DFT results

With PBEsol on HSE06 geometries, we obtain for the copper-barium pair (Cuᵢ–Ba_Hf) in monoclinic HfO₂ (P2₁/c) (charge +1, spin 1, about C1 symmetry, nucleus: Hf with 7 O at 2.03 to 2.37 Å, 3.35 Å from the atom with the most spin) a net unpaired spin inside the atomic Voronoi polyhedron of -0.007 electrons.